We ran HSE06 hybrid DFT on a zirconium–tantalum defect pair (Zr_Hf–Ta_Hf) in polar orthorhombic HfO2 (space group Pca2_1) (charge -1, spin 1, about C1 symmetry, nucleus: O with 2 Hf at 2.11 to 2.15 Å, 1 Ta at 2.18 Å and 1 Zr at 2.24 Å, 2.18 Å from the atom with the most spin) (remark: the electron may be partly the host's own) and found that its principal ¹⁷O hyperfine value (smallest in size) is 0.41 MHz, its principal ¹⁷O hyperfine value (middle in size) is -4.12 MHz, its principal ¹⁷O hyperfine value (largest in size) is 5.01 MHz and its core-polarization part of the isotropic ¹⁷O hyperfine coupling is 1.62 MHz.